compound & case & method & remark & result \\
\hline
reaction Mo(CH2CHCH2)Cp(CO)2* → Mo(CH2CHCH2)(CO)2* + (Cp)* on Mo(321) & - & harmonic transition-state theory on rev-vdW-DF2 & this method missed its lab check on barriers; an adsorbate's ring lies on the surface, and has nearly left its metal & log10 k_fwd (s⁻¹) at 200 °C 8.3; log10 k_fwd (s⁻¹) at 300 °C 9.2; log10 k_fwd (s⁻¹) at 400 °C 9.8 \\
the reaction Ru(cyclo[C(CHCH3)CHCHCHCH])(dmpd)* → Ru(dmpd)* + cyclo[C(CHCH3)CHCHCHCH]* on Ru(0001) & dmpd: 2,4-dimethylpentadienyl & harmonic transition-state theory on optB88-vdW//rev-vdW-DF2 & the same calculation in rev-vdW-DF2 missed its lab check on barriers; an adsorbate's ring lies on the surface, and has nearly left its metal & log10 k_fwd (s⁻¹) at 200 °C 6.5; log10 k_fwd (s⁻¹) at 300 °C 7.7; log10 k_fwd (s⁻¹) at 400 °C 8.5 \\
dissociation of SiH3N(CH3)2* into N(CH3)2* and SiH3* on the Si-terminated NiSi2(111) slab precovered by CH2CHCH2 at 5.2 per nm² & A = 1.15 nm² & harmonic transition-state theory on r2SCAN+rVV10//rev-vdW-DF2 & the same calculation in rev-vdW-DF2 missed its lab check on clean surfaces' barriers; the surface itself rearranges; the layer has a lower arrangement that the search missed; the barrier may be too high, as the path starts above the reactants' lowest state; the search may have missed a lower arrangement of the layer; the path may rise further; only an estimate, as no saddle converged; may be too fast, as any rise to the separated fragments isn't counted & log10 k_fwd (s⁻¹) at 200 °C -16.9; log10 k_fwd (s⁻¹) at 300 °C -12.2; log10 k_fwd (s⁻¹) at 400 °C -8.9 \\
RuCl4(ads) → RuCl3(ads) + Cl(ads) on RuAl(110) with mixed Al/Ru termination & - & harmonic transition-state theory on optB88-vdW//rev-vdW-DF2 & the same calculation in rev-vdW-DF2 missed its lab check on barriers; it probably has a faster way to split & log10 k_fwd (s⁻¹) at 200 °C 7.7; log10 k_fwd (s⁻¹) at 300 °C 8.6; log10 k_fwd (s⁻¹) at 400 °C 9.3; log10 of the reverse reaction rate per site in s⁻¹ at unit coverages and 300 °C 11.2; reactive sticking coefficient at 300 °C (log10) 0.0 \\
reaction IrF* → Ir* + F* on Si-terminated IrSi(011) (axes b < a < c) precovered with 5.1 F per nm² & A = 1.57 nm² & harmonic transition-state theory on rev-vdW-DF2 & this method missed its lab check on clean surfaces' barriers; the surface itself rearranges & log10 k_fwd (s⁻¹) at 200 °C 6.8; log10 k_fwd (s⁻¹) at 300 °C 7.7; log10 k_fwd (s⁻¹) at 400 °C 8.4 \\
HfF4_ad + H_ad → HfF3_ad + HF_ad on HfSi(210) (Si-terminated, b < c < a) & - & harmonic transition-state theory on r2SCAN+rVV10//rev-vdW-DF2 & the same calculation in rev-vdW-DF2 missed its lab check on barriers & 200 °C forward rate constant per site at unit coverages, log10(k/s⁻¹) -11.2; 300 °C forward rate constant per site at unit coverages, log10(k/s⁻¹) -6.6; 400 °C forward rate constant per site at unit coverages, log10(k/s⁻¹) -3.5; log10 of the reverse reaction rate per site in s⁻¹ at unit coverages and 300 °C 9.3 \\
loss of one O atom from adsorbed PFO to the Co(0001) surface, leaving PF* and O* & - & harmonic transition-state theory on rev-vdW-DF2 & this method missed its lab check on barriers & log10 k_fwd (s⁻¹) at 200 °C 5.4; log10 k_fwd (s⁻¹) at 300 °C 6.7; log10 k_fwd (s⁻¹) at 400 °C 7.6; log10 of the reverse reaction rate per site in s⁻¹ at unit coverages and 300 °C 4.4 \\
the reaction CH3* → CH2* + H* on Si-terminated MnP-type RhSi(011) (axes b < a < c) precovered with 8.8 CH3 per nm² & 1.58 nm² cell & harmonic transition-state theory on r2SCAN+rVV10//rev-vdW-DF2 & the same calculation in rev-vdW-DF2 missed its lab check on clean surfaces' barriers; the layer rearranges into a lower form than its reference; the layer has a lower arrangement that the search missed; counts from the reactant's rearranged layer; the search may have missed a lower arrangement of the layer & log10 k_fwd (s⁻¹) at 200 °C 5.2; log10 k_fwd (s⁻¹) at 300 °C 6.5; log10 k_fwd (s⁻¹) at 400 °C 7.5 \\
reaction Ni(tmeda)* → Ni(CH3N(CH2)CH2CH2N(CH3)CH3)* + H* on Al-terminated Ni2Al3(10-11) & tmeda: tetramethylethylenediamine & harmonic transition-state theory on r2SCAN+rVV10//rev-vdW-DF2 & the same calculation in rev-vdW-DF2 missed its lab check on barriers & log10 k_fwd (s⁻¹) at 200 °C -1.2; log10 k_fwd (s⁻¹) at 300 °C 1.2; log10 k_fwd (s⁻¹) at 400 °C 2.9; log10 of the reverse reaction rate per site in s⁻¹ at unit coverages and 300 °C -2.0 \\
the reaction (CH3)2NNH2* → N(CH3)2* + NH2* on Rh(111) precovered with 1.9 (Cp) per nm² & 1.57 nm² cell & harmonic transition-state theory on optB88-vdW//rev-vdW-DF2 & the same calculation in rev-vdW-DF2 missed its lab check on clean surfaces' barriers; may be too fast, as any rise to the separated fragments isn't counted & log10 k_fwd (s⁻¹) at 200 °C 10.1; log10 k_fwd (s⁻¹) at 300 °C 10.5; log10 k_fwd (s⁻¹) at 400 °C 10.9 \\
reaction H2* → 2 H* on Si-terminated C54-TiSi2(111) precovered with 17.6 H per nm² & A = 1.36 nm² & harmonic transition-state theory on rev-vdW-DF2 & this method missed its lab check on clean surfaces' barriers; the surface itself rearranges; the layer has a lower arrangement that the search missed; the barrier may be too high, as the path starts above the reactants' lowest state; the layer rearranges into a higher form than its reference, and a lower one may exist; the search may have missed a lower arrangement of the layer; may include a further rebuilding of the surface; DFT didn't follow the whole path & log10 k_fwd (s⁻¹) at 200 °C 5.3; log10 k_fwd (s⁻¹) at 300 °C 6.3; log10 k_fwd (s⁻¹) at 400 °C 7.0; log10 of the reverse reaction rate per site in s⁻¹ at unit coverages and 300 °C 6.6 \\
the reaction Ir(CH2CHCH2)3* → Ir(CH2CHCH2)2(CH2CHCH)* + H* on Ir(111) precovered with 3.7 NH per nm² & 1.61 nm² cell & harmonic transition-state theory on r2SCAN+rVV10//rev-vdW-DF2 & the same calculation in rev-vdW-DF2 missed its lab check on clean surfaces' barriers; the layer rearranges into a lower form than its reference; counts from the reactant's rearranged layer; the top may be too high, as its layer is in a higher form than the reactant's; the search may have missed a lower arrangement of the layer; the barrier may be far too high, as the top wasn't joined to the reactant; the barrier may be too low, as DFT didn't follow the whole path; no saddle, as the path falls straight to the products; may be too fast, as any rise to the separated fragments isn't counted & log10 k_fwd (s⁻¹) at 200 °C 8.0; log10 k_fwd (s⁻¹) at 300 °C 8.8; log10 k_fwd (s⁻¹) at 400 °C 9.4 \\
SiClI3(ads) → SiClI2(ads) + I(ads) on CoSi2(110) with mixed Co/Si termination & - & harmonic transition-state theory on optB88-vdW//rev-vdW-DF2 & the same calculation in rev-vdW-DF2 missed its lab check on barriers & log10 k_fwd (s⁻¹) at 200 °C 12.2; log10 k_fwd (s⁻¹) at 300 °C 12.4; log10 k_fwd (s⁻¹) at 400 °C 12.5; log10 of the reverse reaction rate per site in s⁻¹ at unit coverages and 300 °C -0.1; reactive sticking coefficient at 300 °C (log10) 0.0 \\
the reaction AlCpCl2* → AlCpCl* + Cl* on Al/Cu-terminated η2-CuAl(001) (axes b < c < a) & - & harmonic transition-state theory on RPBE//rev-vdW-DF2 & - & log10 k_fwd (s⁻¹) at 200 °C 12.1; log10 k_fwd (s⁻¹) at 300 °C 12.4; log10 k_fwd (s⁻¹) at 400 °C 12.5; log10 of the reverse reaction rate per site in s⁻¹ at unit coverages and 300 °C 11.5; reactive sticking coefficient at 300 °C (log10) 0.0 \\
AlH3* → AlH2* + H* over the clean Al-terminated D023-ZrAl3(110) surface & - & harmonic transition-state theory on RPBE//rev-vdW-DF2 & - & log10 k_fwd (s⁻¹) at 200 °C 10.1; log10 k_fwd (s⁻¹) at 300 °C 10.7; log10 k_fwd (s⁻¹) at 400 °C 11.1; log10 of the reverse reaction rate per site in s⁻¹ at unit coverages and 300 °C 11.5; reactive sticking coefficient at 300 °C (log10) 0.0 \\
splitting of chemisorbed SiI3N(CH3)2 into adsorbed SiI2N(CH3)2 and an iodine adatom on Si-terminated Mo5Si3(110) & - & harmonic transition-state theory on optB88-vdW//rev-vdW-DF2 & the same calculation in rev-vdW-DF2 missed its lab check on barriers; no saddle was found on the path & log10 k_fwd (s⁻¹) at 200 °C 12.8; log10 k_fwd (s⁻¹) at 300 °C 13.0; log10 k_fwd (s⁻¹) at 400 °C 13.1; log10 of the reverse reaction rate per site in s⁻¹ at unit coverages and 300 °C -1.9; reactive sticking coefficient at 300 °C (log10) 0.0 \\